Q: What does transition-state theory on optB88-vdW//r2SCAN+rVV10 give for the reaction [C4H9S]* + Al(iBu)3 → iBu* + [C4H9S]Al(iBu)2 (Al(iBu)3 = triisobutylaluminium) at a full inhibitor layer of butanethiol (bound by BuSH → C4H9S* + ½ H2; 5.7 per nm²) on clean (0001) facet of Ru (1.57 nm² cell, gas at 10 Pa) (remark: not checked against measurements; a surface atom is drawn up, over an unknown barrier; an inhibitor lifts off the surface, over an unknown barrier; from a constrained structure, not a true saddle; the final products' energy is unknown; with estimated vibrations)?
A: The log10 of the net turnover frequency in s⁻¹ at 150 °C, neglecting competing reactions is -50.8, the log10 of the net turnover frequency in s⁻¹ at 250 °C, neglecting competing reactions is -41.6 and the log10 of the net turnover frequency in s⁻¹ at 350 °C, neglecting competing reactions is -35.3.

Task: estimate the optB88-vdW//r2SCAN+rVV10 result for the reaction CCTBA → Co2(CO)5(C6H10)* + CO (CCTBA = dicobalt hexacarbonyl tert-butylacetylene) on amorphous SiO2 with a methylated surface, used as a model of SiOCH, having 2.8 Si-CH3 and 1.4 OH per square nanometer (1.45 nm² cell) (remark: not checked against measurements; one patch of a glass that a learned potential made; the slab may have a lower form).
Answer: ΔE_rxn (separated reactants → separated products) 0.61 eV

Q: What does rev-vdW-DF2//r2SCAN+rVV10 give for the reaction O-H* + Ru(acac)2(CO)2 → O-Ru(acac)(CO)2* + Hacac (Ru(acac)2(CO)2 = bis(acetylacetonato)dicarbonylruthenium) on TiN(111) covered by a complete O layer continuing the N sublattice, with H on one third of the O atoms (1.62 nm² cell) (remark: not checked against measurements)?
A: The ΔE_rxn (separated reactants → separated products) is -0.16 eV and the net reaction energy with reactants and products at infinite separation and the surface annealed is -0.38 eV.

Task: estimate the rev-vdW-DF2//r2SCAN+rVV10 result for Mo(CO)6 adsorbed on a full inhibitor layer of trimethoxy(phenyl)silane (bound by SiPh(OMe)3 → SiC9H13O3* + ½ H2; 1.3 per nm²) on clean (110) facet of W (1.48 nm² cell) (remark: not checked against measurements).
Answer: energy of molecular adsorption, with negative values meaning bound -0.62 eV

Q: What does transition-state theory on r2SCAN+rVV10 give for the reaction Mo(CO)6 → Mo(CO)5* + CO on bare a-HfO2 (1.19 nm² cell, gas at 10 Pa) (remark: this method missed its lab check on sticking probabilities; one patch of a glass that a learned potential made)?
A: The Arrhenius activation energy at 250 °C, relative to the adsorbed state is 0.90 eV, the log10 of the first-order pre-exponential factor for reaction of the adsorbed species in s⁻¹ at 250 °C is 12.7, the log10[k(250 °C)/s⁻¹] for the adsorbed precursor state reacting is 4.0, the log10 of the rate constant of the reverse reaction in s⁻¹ at 250 °C is 5.9 and the log10 of the fraction of impinging molecules that react at 250 °C is -3.4.